Task: estimate the optB88-vdW on rev-vdW-DF2 geometries result for an ordered monolayer of the alkyne C20H38 (R-C≡CH → RCC* + ½ H2, R = octadecyl) on adsorbate-free Cu(111) surface (surface density 4.55 molecules per nm², 1 in each cell) (remark: this kind of calculation missed its lab check; such changes were mostly too negative; noisy by about 0.05 eV).
Answer: change in work function after coating (Δφ) -1.81 eV

Q: What does BEEF-vdW on rev-vdW-DF2 geometries give for an ordered monolayer of the sulfonic acid C12H26O3S (R-SO3H → RSO3* + H*, R = dodecyl, H* on a surface anion) on bare monoclinic HfO2(-111) (2.29 molecules per nm², 1 per cell) (remark: this kind of calculation missed its lab check; such changes were mostly too negative)?
A: The Φ_coated − Φ_uncoated (step in E_vac at zero band bending) is -1.23 eV.

Task: estimate the r2SCAN+rVV10 on rev-vdW-DF2 geometries result for an ordered monolayer of the carboxylic acid C3H6O2 (R-COOH → RCOO* + H*, R = ethyl, H* on a surface anion) on bare monoclinic ZrO2(-111) (2.25 molecules per nm², 1 per cell) (remark: this kind of calculation missed its lab check; such changes were mostly too negative).
Answer: Φ_coated − Φ_uncoated (step in E_vac at zero band bending) -1.48 eV

Q: What does BEEF-vdW on rev-vdW-DF2 geometries give for an ordered monolayer of the thiol C10H5F17S (R-SH → RS* + H*, R = 1H,1H,2H,2H-perfluorodecyl, H* on a surface anion) on clean Cu2O(111) surface (surface density 2.15 molecules per nm², 2 in each cell) (remark: this kind of calculation missed its lab check; such changes were mostly too negative; a non-stoichiometric surface may be more stable; includes a rearrangement of the surface)?
A: The Φ_coated − Φ_uncoated (step in E_vac at zero band bending) is -0.65 eV.

Q: What does rev-vdW-DF2 give for an ordered monolayer of the phosphonic acid C6H7O3P (R-PO(OH)2 → RPO3* + H2, R = phenyl) on adsorbate-free W(110) surface (surface density 3.54 molecules per nm², 1 in each cell) (remark: this kind of calculation missed its lab check; such changes were mostly too negative)?
A: The change in work function after coating (Δφ) is -1.83 eV.

Q: What does rev-vdW-DF2 give for an ordered monolayer of the amine C4H11N (R-NH2 → RNH2*, R = butyl) on adsorbate-free Co(0001) surface (surface density 4.76 molecules per nm², 1 in each cell) (remark: this kind of calculation missed its lab check; such changes were mostly too negative)?
A: The change in work function after coating (Δφ) is -2.98 eV.

Task: estimate the rev-vdW-DF2 result for an ordered monolayer of the thiol C4H10S (R-SH → RS* + H*, R = butyl, H* on a surface anion) on bare wurtzite ZnO(10-10) (surface density 2.98 molecules per nm², 1 in each cell) (remark: this kind of calculation missed its lab check; such changes were mostly too negative).
Answer: Φ_coated − Φ_uncoated (step in E_vac at zero band bending) -1.52 eV

Task: estimate the rev-vdW-DF2 result for an ordered monolayer of the thiol C8H18S (R-SH → RS* + H*, R = octyl, H* on a surface anion) on bare AlN(10-10) (2.59 molecules per nm², 2 per cell) (remark: this kind of calculation missed its lab check; such changes were mostly too negative).
Answer: Φ_coated − Φ_uncoated (step in E_vac at zero band bending) -0.72 eV

Q: What does rev-vdW-DF2 give for an ordered monolayer of the phosphonic acid C10H6F17O3P (R-PO(OH)2 → RPO3H* + ½ H2, R = 1H,1H,2H,2H-perfluorodecyl) on adsorbate-free Ag(111) surface (surface density 2.32 molecules per nm², 1 in each cell) (remark: this kind of calculation missed its lab check; such changes were mostly too negative)?
A: The change in work function after coating (Δφ) is 0.79 eV.

Q: What does rev-vdW-DF2 give for an ordered monolayer of the aminosilane C12H29NSi (O-H* + R-SiMe2(NMe2) → O-SiMe2R* + HNMe2, R = octyl) on β-phase Si3N4(0001) (areal densities: OH 6.0 nm⁻², NH 6.0 nm⁻²) (surface density 2 molecules per nm², 1 in each cell) (remark: this kind of calculation missed its lab check; such changes were mostly too negative)?
A: The Φ_coated − Φ_uncoated (step in E_vac at zero band bending) is -1.09 eV.

Q: What does BEEF-vdW on rev-vdW-DF2 geometries give for an ordered monolayer of the phosphonic acid C2H7O3P (R-PO(OH)2 → RPO3H* + H*, R = ethyl, H* on a surface anion) on bare anatase TiO2(101) slab (surface density 2.58 molecules per nm², 1 in each cell) (remark: this kind of calculation missed its lab check; such changes were mostly too negative)?
A: The Φ_coated − Φ_uncoated (step in E_vac at zero band bending) is -1.52 eV.

Task: estimate the optB88-vdW on rev-vdW-DF2 geometries result for an ordered monolayer of the thiol C8H18S (R-SH → RS* + ½ H2, R = octyl) on adsorbate-free Rh(111) surface (surface density 4.6 molecules per nm², 2 in each cell) (remark: this kind of calculation missed its lab check; such changes were mostly too negative; noisy by about 0.05 eV).
Answer: change in work function after coating (Δφ) -1.69 eV

Q: What does rev-vdW-DF2 give for an ordered monolayer of the phosphonic acid C11H23O3P (R-PO(OH)2 → RPO3H* + ½ H2, R = undec-10-enyl) on adsorbate-free Mo(110) surface (surface density 3.58 molecules per nm², 1 in each cell) (remark: this kind of calculation missed its lab check; such changes were mostly too negative)?
A: The change in work function after coating (Δφ) is -1.60 eV.

Q: What does optB88-vdW on rev-vdW-DF2 geometries give for an ordered monolayer of the phosphonic acid C6H6F9O3P (R-PO(OH)2 → RPO3H* + H*, R = 1H,1H,2H,2H-perfluorohexyl, H* on a surface anion) on bare (0001)-oriented α-Al2O3 substrate (surface density 2.04 molecules per nm², 2 in each cell) (remark: this kind of calculation missed its lab check; such changes were mostly too negative; protons moved, so the layer isn't quite the equation's product; includes a rearrangement of the surface)?
A: The Φ_coated − Φ_uncoated (step in E_vac at zero band bending) is 0.30 eV.

Q: What does rev-vdW-DF2 give for an ordered monolayer of the carboxylic acid C13H26O2 (R-COOH → RCOO* + H*, R = dodecyl, H* on a surface anion) on bare monoclinic WO3(001) substrate (surface density 3.69 molecules per nm², 2 in each cell) (remark: this kind of calculation missed its lab check; such changes were mostly too negative; protons moved, so the layer isn't quite the equation's product)?
A: The Φ_coated − Φ_uncoated (step in E_vac at zero band bending) is -1.91 eV.

Task: estimate the BEEF-vdW on rev-vdW-DF2 geometries result for an ordered monolayer of the carboxylic acid C13H10O2 (R-COOH → RCOO* + ½ H2, R = biphenyl-4-yl) on adsorbate-free Ru(0001) surface (surface density 4.54 molecules per nm², 2 in each cell) (remark: this kind of calculation missed its lab check; such changes were mostly too negative).
Answer: change in work function after coating (Δφ) -1.83 eV

Task: estimate the rev-vdW-DF2 result for an ordered monolayer of the thiol C6H6S (R-SH → RS* + ½ H2, R = phenyl) on adsorbate-free Ta(110) surface (surface density 5.21 molecules per nm², 2 in each cell) (remark: this kind of calculation missed its lab check; such changes were mostly too negative).
Answer: change in work function after coating (Δφ) -2.19 eV

Q: What does r2SCAN+rVV10 on rev-vdW-DF2 geometries give for an ordered monolayer of the thiol C12H10S (R-SH → RS* + ½ H2, R = biphenyl-4-yl) on clean TiN(100) surface (surface density 4.48 molecules per nm², 2 in each cell) (remark: this kind of calculation missed its lab check; such changes were mostly too negative)?
A: The change in work function after coating (Δφ) is 0.84 eV.

Task: estimate the BEEF-vdW on rev-vdW-DF2 geometries result for an ordered monolayer of the alkyne C20H38 (R-C≡CH → RCC* + ½ H2, R = octadecyl) on adsorbate-free Au(111) surface (surface density 5.49 molecules per nm², 2 in each cell) (remark: this kind of calculation missed its lab check; such changes were mostly too negative; without the herringbone reconstruction).
Answer: change in work function after coating (Δφ) -2.01 eV